Computed values

diamond cubic silicon [#227], rhenium at a substitutional site, charge 0, spin 1/2, about D2d symmetry, nucleus: Si with 3 Si at 2.36 to 2.37 Å and 1 Re at 2.37 Å, 2.37 Å from the atom with the most spin, mean of 4 alike; DD-PBE0 on HSE06 geometries (remark: a mean over unlike nuclei or directions); Voronoi atomic spin population ρ: 0.007 electrons